Calculated properties

Crystal & Space group & Case & Theory & Remark & Perpendicular strain ε$_{⊥}$ along the (001) normal [%] \\
\hline
Al$_{7}$GaAs$_{8}$ & P$\bar{4}$m2, No. 115 & +1% biaxial strain in the (001) plane & DFT (r2SCAN) & - & -0.951 \\
GeSc$_{2}$Te$_{4}$ & I$\bar{4}$m2, No. 119 & +0.8% biaxial strain in the (001) plane & DFT (PBEsol) & - & -0.158 \\
P-WCu$_{2}$S$_{4}$ & - & +3% biaxial strain in the (001) plane & PBE+D3(BJ) & - & -1.736 \\
PbBr2 & P42/mnm & -1% biaxial strain in the (001) plane & DFT (PBEsol) & - & 1.321 \\
tetragonal Mo$_{2}$N & - & -1% biaxial strain in the (001) plane & DFT (r2SCAN) & - & 1.173 \\
Mn2PdZn & P4/mmm & +1.2% biaxial strain in the (001) plane & DFT (PBE) & not the ground state & -1.669 \\
CuNiHf$_{2}$ & Amm2, No. 38 & -0.5% biaxial strain in the (001) plane & DFT (PBEsol) & doubtful & 0.427 \\
PdNiCo$_{10}$Fe$_{2}$Mn$_{2}$ & I4/mmm, No. 139 & +1% biaxial strain in the (001) plane & DFT (PBEsol) & - & -1.162 \\
Hf2TiCN2 & I4mm & -1% biaxial strain in the (001) plane & DFT (PBEsol) & - & 0.396 \\
SnCuInAg & Pm, No. 6 & +2.4% biaxial strain in the (001) plane & DFT (PBEsol) & doubtful & -3.256 \\
AlGaP$_{2}$ & P$\bar{4}$m2, No. 115 & -1% biaxial strain in the (001) plane & DFT (PBE) & - & 0.902 \\
Ir$_{2}$ThSi$_{2}$ & P4/nmm, No. 129 & -1.5% biaxial strain in the (001) plane & DFT (r2SCAN) & - & 1.504 \\